We ran GGA-PBE on Sr<sub>3</sub>EuS<sub>4</sub> in Pm-3m and found that its highest magnetic moment on any atom is 6.78 μB, its μ<sub>0M</sub> is 0.37 T, its abs(P(E<sub>F</sub>)) is 93 % and its magnetic energy difference ΔE = E<sub>other</sub> − E<sub>FM</sub> (lowest-energy other order) is 5 meV per magnetic atom. When Mn3Fe8SiS16 in P-4m2 is calculated with r²SCAN, the highest magnetic moment on any atom is 3.85 μB, the μ<sub>0M</sub> is 0.53 T, the abs(P(E<sub>F</sub>)) is 99 % and the magnetic energy difference ΔE = E<sub>other</sub> − E<sub>FM</sub> (lowest-energy other order) is -221 meV per magnetic atom. We ran r2SCAN+rVV10 on Fe<sub>2</sub>VS<sub>4</sub> in Cc and found that its highest magnetic moment on any atom is 3.43 μB, its μ<sub>0M</sub> is 0.00 T and its magnetic energy difference ΔE = E<sub>other</sub> − E<sub>FM</sub> (lowest-energy other order) is -183 meV per magnetic atom. When LiCr<sub>2</sub>O<sub>4</sub> in Fd-3m is calculated with r2SCAN+U, the highest magnetic moment on any atom is 2.18 μB, the μ<sub>0M</sub> is 0.84 T, the abs(P(E<sub>F</sub>)) is 100 % and the magnetic energy difference ΔE = E<sub>other</sub> − E<sub>FM</sub> (lowest-energy other order) is 21.6 meV per magnetic atom. We ran r2SCAN+U on Sr5Ni2Fe2O11 in I4/mmm and found that its highest magnetic moment on any atom is 3.71 μB, its μ<sub>0M</sub> is 0.00 T, its abs(P(E<sub>F</sub>)) is 0.0 % and its magnetic energy difference ΔE = E<sub>other</sub> − E<sub>FM</sub> (lowest-energy other order) is -72 meV per magnetic atom. When TlVCl<sub>3</sub> in Pm-3m is calculated with HSE, the highest magnetic moment on any atom is 2.51 μB, the μ<sub>0M</sub> is 0.00 T and the magnetic energy difference ΔE = E<sub>other</sub> − E<sub>FM</sub> (lowest-energy other order) is -46 meV per magnetic atom. When Co<sub>3</sub>MnO<sub>4</sub> in R-3m is calculated with r2SCAN+U, the highest magnetic moment on any atom is 4.21 μB and the μ<sub>0M</sub> is 0.00 T. We ran r2SCAN+rVV10 on CoRh<sub>2</sub>Se<sub>4</sub> in Cm and found that its highest magnetic moment on any atom is 2.09 μB, its μ<sub>0M</sub> is 0.00 T, its abs(P(E<sub>F</sub>)) is 0.0 % and its magnetic energy difference ΔE = E<sub>other</sub> − E<sub>FM</sub> (lowest-energy other order) is -102 meV per magnetic atom. When Li<sub>2</sub>FeCrS<sub>4</sub> in P2/m is calculated with r²SCAN, the highest magnetic moment on any atom is 3.80 μB and the μ<sub>0M</sub> is 0.00 T. When MnBr in R-3m is calculated with r2SCAN+U+rVV10, the highest magnetic moment on any atom is 4.48 μB, the μ<sub>0M</sub> is 0.00 T and the magnetic energy difference ΔE = E<sub>other</sub> − E<sub>FM</sub> (lowest-energy other order) is -328 meV per magnetic atom. We ran r2SCAN+U on LaYMn<sub>2</sub>O<sub>6</sub> in Pmc2<sub>1</sub> and found that its highest magnetic moment on any atom is 3.35 μB, its μ<sub>0M</sub> is 0.78 T and its magnetic energy difference ΔE = E<sub>other</sub> − E<sub>FM</sub> (lowest-energy other order) is 2 meV per magnetic atom. When LiNiFeV<sub>2</sub>O<sub>8</sub> in P-1 is calculated with r²SCAN, the highest magnetic moment on any atom is 3.91 μB, the μ<sub>0M</sub> is 0.00 T and the magnetic energy difference ΔE = E<sub>other</sub> − E<sub>FM</sub> (lowest-energy other order) is -7 meV per magnetic atom.